DFT results

Compound; System; Method; Remark; ε_vert(0→-1) − E_VBM(Si0.5Ge0.5) [eV]; E_relax after vertical transition (0 → -1) [eV]; ε_vert(-1→0) − E_VBM(Si0.5Ge0.5) [eV]; E_relax after vertical transition (-1 → 0) [eV]; Mass-weighted atomic displacement on charge capture or emission, ΔQ (0/-1) [amu^½ Å]
V_Si defect in the near-interface region of SiO2-on-Si0.5Ge0.5(001) with Si0.5Ge0.5 pseudomorphically strained to Si; 2.2 Å into Si0.5Ge0.5 from interface 1, local environment 2 Ge + 2 Si; hybrid DFT (HSE06); "one site in one model; not converged with the cell's size; this method missed its lab check"; 0.46; 0.15; 0.16; 0.14; 2.7